Computed values

Q: What does TM give for PbRh₂Cr (space group I4/mmm) ((001) plane strained biaxially by +2%)?
A: The magnetic moment is 0.0 μB/atom.

Task: estimate the DFT-r2SCAN result for Li₂Ce₂O₂TeS (space group Imma).
Answer: magnetic moment 0.2 μB/atom

Q: What does HSE06+D3(BJ) give for VPt2SSe5 (space group Cm)?
A: The magnetic moment is 0.1 μB/atom.

Q: What does DFT-r2SCAN give for WCo4Au4 (space group Cm) (on the lattice of WCo4Rh4)?
A: The magnetic moment is 0.7 μB/atom.

Q: What does rMS-RPBEl give for MnRbSb (space group P4/nmm) (remark: not the ground state)?
A: The magnetic moment is 1.6 μB/atom.

Q: What does DFT-PBEsol give for NiCo₂Ru (space group Cm) (under an applied pressure of 8 GPa)?
A: The magnetic moment is 0.6 μB/atom.

Task: estimate the rev-vdW-DF2 result for V₃S₂Te₄ (space group P3m1) (ferromagnetically ordered).
Answer: magnetic moment 0.2 μB/atom

Task: estimate the DFT-HSE06 result for GaCo₄ (space group I4/m) ((001) plane strained biaxially by -2.4%).
Answer: magnetic moment 1.3 μB/atom